{"compound": "the reaction CHCCHCCCHCO* → CHCCHCCCH* + CO* on Ru(10-11)", "method": "optB88-vdW//rev-vdW-DF2", "remark": "not checked against measurements", "energy of reaction with all species adsorbed separately [eV]": -0.37}
{"compound": "elementary step SiH4* + Cl* ⟶ SiH3* + HCl* on Cl-precovered Mo(110) at 8.9 Cl per nm²", "system": "surface cell area 1.12 nm²", "method": "r²SCAN+rVV10//rev-vdW-DF2", "remark": "not checked against measurements; an adsorbed state may be short-lived; it may split as it lands; the layer rearranges into a higher form than its reference, and a lower one may exist", "energy of reaction with all species adsorbed separately [eV]": 0.80}